Computed values

(0001)-oriented Ge2LaNi3 surface [P6_3/mmc] by r2SCAN meta-GGA (remark: on the La side of (0001), next to La) → energy of H2's fragments side by side in r2SCAN -1.83 eV
(010)-oriented Al2GeN4Zn surface [Pmn2_1] by r2SCAN meta-GGA (remark: on (010), next to N and Zn) → energy of H2's fragments side by side in r2SCAN -1.43 eV
Cs2Au3Sn [Pmma], (101) surface by r2SCAN meta-GGA (remark: on (101), next to Au and Cs) → energy of H2's fragments side by side in r2SCAN -0.37 eV
(001)-oriented CoMg2Sc2 surface [I4/mmm] by r2SCAN meta-GGA (remark: on (001), next to Mg and Sc) → energy of H2's fragments side by side in r2SCAN -0.31 eV
(110)-oriented Ba12Ga3O4 surface [Im-3] by r2SCAN meta-GGA (remark: on the first side of (110), next to Ba and Ga) → energy of H2's fragments side by side in r2SCAN -1.24 eV
(0001)-oriented alpha2-AlTi3 surface by r2SCAN meta-GGA (remark: on (0001), next to Al and Ti) → energy of H2's fragments side by side in r2SCAN -2.03 eV
(201)-oriented Mg2Pd5Sb surface [Pbam] by r2SCAN meta-GGA (remark: on (201), next to Pd) → energy of H2's fragments side by side in r2SCAN -1.04 eV
Ba2CuZn [P63/mmc], (0001) surface by r2SCAN meta-GGA (remark: on (0001), next to Ba and Zn) → energy of H2's fragments side by side in r2SCAN -0.72 eV
(110)-oriented chalcopyrite BeGeP2 surface by r2SCAN meta-GGA (remark: on (110), next to Ge and P) → energy of H2's fragments side by side in r2SCAN -1.42 eV
(0001)-oriented N3Sc4Zn surface [P6_3/mmc] by r2SCAN meta-GGA (remark: on the Sc side of (0001), next to Sc) → energy of H2's fragments side by side in r2SCAN -2.92 eV, transition-state energy for splitting H2 in r2SCAN 0.00 eV
(010)-oriented Co2InY2 surface [Cmmm] by r2SCAN meta-GGA (remark: on the Y side of (010), next to Co and Y) → energy of H2's fragments side by side in r2SCAN -1.71 eV
(0001)-oriented CeIr3 surface [R-3m] by r2SCAN meta-GGA (remark: on (0001), next to Ir) → energy of H2's fragments side by side in r2SCAN -2.10 eV
(010)-oriented Ag2HgSe3SiTe surface [Cm] by r2SCAN meta-GGA (remark: on (010), next to Ag, Hg and Se) → energy of H2's fragments side by side in r2SCAN 0.32 eV
(110)-oriented Ge2Ni6Sc3 surface [Im-3m] by r2SCAN meta-GGA (remark: on the ScNiGe side of (110), next to Ge and Sc) → energy of H2's fragments side by side in r2SCAN -1.34 eV
(010)-oriented Ag2GeHgSTe3 surface [Cm] by r2SCAN meta-GGA (remark: on (010), next to Ag, Hg and Te) → energy of H2's fragments side by side in r2SCAN 0.64 eV
(001)-oriented LaNbO4 surface [I4_1/a] by r2SCAN meta-GGA (remark: on (001), nearest to Nb and O) → energy of H2's fragments side by side in r2SCAN 0.81 eV
Gd4Ni3C5 [C2/m], (201) surface by r2SCAN meta-GGA (remark: on (201), next to Gd and Ni) → energy of H2's fragments side by side in r2SCAN -1.07 eV
(011)-oriented MnP-type NiSi surface [Pnma] by r2SCAN meta-GGA (remark: on (011), next to Si) → energy of H2's fragments side by side in r2SCAN -1.26 eV
(0001)-oriented CeCuGeH surface [P-3m1] by r2SCAN meta-GGA (remark: on the Cu side of (0001), next to Cu and Ge) → energy of H2's fragments side by side in r2SCAN -0.36 eV
(10-11)-oriented AlB2-type B2Sc surface by r2SCAN meta-GGA (remark: on (10−11), next to B and Sc) → energy of H2's fragments side by side in r2SCAN -0.98 eV
Sc11Co4In9 [Cmmm], (110) surface by r2SCAN meta-GGA (remark: on (110), next to Sc) → energy of H2's fragments side by side in r2SCAN -2.08 eV
(10-17)-oriented S2TeY4 surface [R-3m] by r2SCAN meta-GGA (remark: on (10−17), next to Y) → energy of H2's fragments side by side in r2SCAN -2.09 eV
(20-1)-oriented PdSi3Y3 surface [C2/m] by r2SCAN meta-GGA (remark: on (20−1), next to Y) → energy of H2's fragments side by side in r2SCAN -0.51 eV
(111)-oriented Cu3OZr3 surface [Fd-3m] by r2SCAN meta-GGA (remark: on the Zr side of (111), next to Cu and Zr) → energy of H2's fragments side by side in r2SCAN -1.89 eV